crystal & system & functional & remark & harmonic wavenumber [cm-1] & harmonic wavenumber with D in place of H [cm-1] \\
\hline
α-cristobalite SiO2(101) with 4.9 single silanols per nm² & band of the Hf-O stretch of O bonded to Al and Hf (mixed with the Al-O stretch of O bonded to Al and Hf; one mode per cell) at the reacting site after the step Al-O-H* + HfCl4 → Al-O-HfCl3* + HCl (earlier: AlMe3 monomer binds at O-H and loses Me as CH4, then H2O replaces the grafted group's Me with OH, releasing CH4 (twice)), 1.6 nm² cell & r2SCAN+rVV10 & such values missed their lab check in r2SCAN+rVV10; the product may have lower forms & 951 & 954 \\